Calculated properties

crystal & space group & functional & average interband ε₂ between 800 and 2500 nm \\
\hline
SrInGe & C2/m, No. 12 & DFT-r2SCAN & 14 \\
La2Ir4PdGe3 & P-4m2, No. 115 & DFT-r2SCAN & 37 \\
SrRh3P3 & C2/m, No. 12 & DFT-r2SCAN & 29 \\
Sr2PtGe2 & C2/m & DFT-r2SCAN & 22 \\